Compound  Symmetry  Theory  Reflectivity for light of wavelength 450 nm [%]  Reflectivity for light of wavelength 550 nm [%]  Reflectivity for light of wavelength 633 nm [%]  Reflectivity for light of wavelength 650 nm [%]
LaScSi3  Cmcm  r²SCAN  42  54  56  56
La3Zn9Ga2  Immm  r²SCAN  64  63  63  63
La3Pd20Ge6  Fm-3m  r²SCAN  46  44  51  53
LiCa4Ag3  Pmm2  r²SCAN  69  74  77  78
PrAuSn  P6_3mc  r²SCAN  47  60  62  62
VIrAl2  P4/mmm  r²SCAN  49  56  62  62
LaMg2Cu2Ge2  R-3m  r²SCAN  49  39  47  48
TiIr4Al3  I4/mmm  r²SCAN  48  49  50  50
Pt2AuIn4  R-3m  r²SCAN  52  58  61  64
MgSn3  P6_3/mmc  r²SCAN  86  87  85  85
MoPd3Cu2  P4/mmm  r²SCAN  62  62  62  62
PtAu2Sn3  R-3c  r²SCAN  64  75  71  71
LaRhSn  C2/m  r²SCAN  43  46  48  48
SrPt5Si2  Immm  r²SCAN  53  53  56  57
YScMg4Zn2  P-4m2  r²SCAN  53  53  54  55
Ti5SiSb2  I4/mcm  r²SCAN  46  43  46  47